Sr2CdAl7 (P-4m2) | HSE06 | density of states within about 0.2 eV of the Fermi level 0.173 states/eV per atom
tetragonal ordered MnGe0.5Sn0.5 (P4/mmm, #123), with the lattice vectors of Mn2GeAl | PBEsol+SOC | density of states within about 0.2 eV of the Fermi level 0.885 states/eV per atom | largest spin moment on one atom 0.745 μB | largest orbital moment on one atom, in size 0.018 μB
tetragonal LaAg2Si2 (I4/mmm, #139) | LDA (VWN) | density of states within about 0.2 eV of the Fermi level 0.268 states/eV per atom
SrCaIrRh3 (R3m), +3% biaxial strain in the (11-20) plane, other dimensions held | r2SCAN | density of states within about 0.2 eV of the Fermi level 1.042 states/eV per atom | energy relative to the unstrained cell 29.36 meV/atom | mean in-plane stress, positive in tension 7.964 GPa
monoclinic NiTi2Te4 (C2/m, #12) | vdW-DF-C09 | density of states within about 0.2 eV of the Fermi level 0.595 states/eV per atom
hexagonal NbVCo6 (P-6m2, #187) | PBEsol | density of states within about 0.2 eV of the Fermi level 0.934 states/eV per atom
YFeIrSi2 (I-4m2), +2% biaxial strain in the (001) plane, other dimensions held | HSE06 | density of states within about 0.2 eV of the Fermi level 0.284 states/eV per atom | energy relative to the unstrained cell 15.88 meV/atom | mean in-plane stress, positive in tension 7.808 GPa
tetragonal Sr2NiPt3Si4 (P-4m2, #115) | WC | density of states within about 0.2 eV of the Fermi level 0.479 states/eV per atom
orthorhombic Ti5In3 (Cmmm, #65), with the lattice vectors of Ti5Mg3 | LDA | density of states within about 0.2 eV of the Fermi level 1.142 states/eV per atom
Ti3HfCN3 (P4/mmm) | v2-sregTM | density of states within about 0.2 eV of the Fermi level 0.384 states/eV per atom
tetragonal Co2CuAl4 (I4/mmm, #139) | HSE06 | density of states within about 0.2 eV of the Fermi level 0.387 states/eV per atom
trigonal SrNiPdSi (P-3m1, #164) | WC | density of states within about 0.2 eV of the Fermi level 0.560 states/eV per atom
rhombohedral BaLi2Ga (R-3m, #166), with the lattice vectors of BaCu2Ga | r²SCAN+D3(BJ) | density of states within about 0.2 eV of the Fermi level 0.525 states/eV per atom | mean Fermi velocity 4.615 10⁵ m/s
cubic ordered Ba0.5Ca0.5Ta0.5Nb0.5O3 (F-43m, #216), ε = +3% along [001], all other strain components zero | PBEsol | density of states within about 0.2 eV of the Fermi level 0.262 states/eV per atom | energy relative to the unstrained cell 12.24 meV/atom | uniaxial stress, positive in tension 9.646 GPa
orthorhombic NbW2Al6 (C222, #21), at 6 GPa | PBEsol+SOC | density of states within about 0.2 eV of the Fermi level 0.730 states/eV per atom
A15 Cr3Rh (Pm-3n), +1% biaxial strain in the (001) plane, other dimensions held | r²SCAN+SOC | density of states within about 0.2 eV of the Fermi level 1.530 states/eV per atom | energy relative to the unstrained cell 4.805 meV/atom | mean in-plane stress, positive in tension 6.181 GPa